Calculated properties

rev-vdW-DF2 run on SiHI adsorbed on Si/Ti-terminated Ti5Si3(0001) (remark: the program warned about an electronic state) finished: shortest bond from adsorbate Si to surface Ti = 2.43 Å, shortest bond from adsorbate H to surface Ti = 2.01 Å, shortest bond from adsorbate I to surface Ti = 2.86 Å, Si-H bond length within the adsorbate = 1.58 Å, Si-I bond length within the adsorbate = 2.65 Å
rev-vdW-DF2 run on SiH3OCH(CH3)2 adsorbed on Si-terminated C54-TiSi2(111) finished: shortest bond from adsorbate Si to surface Ti = 2.99 Å, shortest bond from adsorbate H to surface Ti = 1.87 Å, C-C bond length within the adsorbate = 1.52 Å, C-O bond length within the adsorbate = 1.45 Å, O-Si bond length within the adsorbate = 1.65 Å, longest Si-H bond length within the adsorbate = 1.60 Å